DFT results

the fcc Ir(111) / MnP-type PtSi(010) junction, listed from the bottom up, matched at 15:3 surface cells, strained by up to 2.9%, each crystal's close-packed rows turned from the last one's by 4° by LAK + Landauer transport (remark: the same calculation in r2SCAN missed its lab check on sharp joins of pure metals; an idealized interface) -> resistance-area product 1.77 fΩ m², mean reflection coefficient for electrons arriving from the bottom Ir layer 82.8 %, mean electron reflection probability, upper PtSi side 28.3 %, conductance per area from the Landauer formula 0.3140 ×10¹⁵ S/m²
Σ5 (430)/(100)[001] asymmetric tilt grain boundary in bcc Ta by PBEsol + Landauer transport (remark: the same calculation in r2SCAN missed its lab check) -> resistance-area product 0.722 fΩ m², electron reflection coefficient R (mean), (430) side incidence 55.8 %, electron reflection coefficient R (mean), (100) side incidence 57.0 %, conductance per area from the Landauer formula 0.7810 ×10¹⁵ S/m²
the Σ3 (44-5)/(-2-27)[1-10] asymmetric tilt grain boundary in fcc Ir by r²SCAN + Landauer transport (remark: this method missed its lab check) -> resistance-area product 0.560 fΩ m², electron reflection coefficient R (mean), (44-5) side incidence 50.9 %, electron reflection coefficient R (mean), (-2-27) side incidence 54.2 %, conductance per area from the Landauer formula 0.9383 ×10¹⁵ S/m²
Σ11(332)[1-10] symmetric tilt GB in fcc Au by r²SCAN + Landauer transport (remark: this method missed its lab check) -> resistance-area product 0.242 fΩ m², average probability of electron reflection 17.2 %, conductance per area from the Landauer formula 0.7105 ×10¹⁵ S/m²
(023) twin in C54-TiSi2, in the a<b<c setting by r²SCAN + Landauer transport (remark: this method missed its lab check on pure metals' clean boundaries) -> resistance-area product 2.04 fΩ m², average probability of electron reflection 55.0 %, conductance per area from the Landauer formula 0.2691 ×10¹⁵ S/m²
fcc Rh(111)/C/fcc Rh(111) junction with 3.6 C atoms per nm², stack given from the bottom upwards, close-packed rows parallel, two leads in alignment by PBEsol + Landauer transport (remark: the same calculation in r2SCAN missed its lab check on sharp joins of pure metals; an idealized interface) -> resistance-area product 0.123 fΩ m², average probability of electron reflection 21.0 %, conductance per area from the Landauer formula 1.712 ×10¹⁵ S/m²
asymmetric 44.4° grain boundary (1 -11 5)/(-1 -1 1) (Σ21) in L12 Al3Sc by r²SCAN + Landauer transport (remark: this method missed its lab check on pure metals' clean boundaries) -> resistance-area product 1.93 fΩ m², electron reflection coefficient R (mean), (1 -11 5) side incidence 53.0 %, electron reflection coefficient R (mean), (-1 -1 1) side incidence 50.5 %, conductance per area from the Landauer formula 0.2685 ×10¹⁵ S/m²
the Σ55 (9-52)[11-2] symmetric tilt grain boundary in bcc W by r²SCAN + Landauer transport (remark: this method missed its lab check) -> resistance-area product 1.61 fΩ m², average probability of electron reflection 57.5 %, conductance per area from the Landauer formula 0.3574 ×10¹⁵ S/m²
the Σ53 (6-41)[11-2] symmetric tilt grain boundary in CsCl-type RuAl by PBEsol + Landauer transport (remark: the same calculation in r2SCAN missed its lab check on pure metals' clean boundaries) -> resistance-area product 1.10 fΩ m², average probability of electron reflection 59.9 %, conductance per area from the Landauer formula 0.5457 ×10¹⁵ S/m²
the Σ9 (221)[1-10] symmetric tilt grain boundary in fcc Al by r²SCAN + Landauer transport (remark: this method missed its lab check) -> resistance-area product 0.388 fΩ m², average probability of electron reflection 35.0 %, conductance per area from the Landauer formula 0.9005 ×10¹⁵ S/m²
Σ13 (111) twist grain boundary in fcc Cu by PBEsol + Landauer transport (remark: the same calculation in r2SCAN missed its lab check) -> resistance-area product 0.117 fΩ m², average probability of electron reflection 11.6 %, conductance per area from the Landauer formula 0.9860 ×10¹⁵ S/m²
fcc Cu(111) / bcc Mo(110) junction, 3 small configurations sampled and the lowest in energy kept, lower crystal first, 2D unit cells matched 10:8, largest strain 0.9%, 6° between the crystals' close-packed rows, about 25% of each interface plane's atoms randomly swapped with the other's by PBEsol + Landauer transport (remark: the same calculation in r2SCAN missed its lab check on sharp joins of pure metals; the mixing is imposed, and needn't be stable) -> resistance-area product 1.01 fΩ m², mean reflection coefficient for electrons arriving from the bottom Cu layer 52.0 %, mean electron reflection probability for incidence from the upper Mo 55.7 %, conductance per area from the Landauer formula 0.5326 ×10¹⁵ S/m²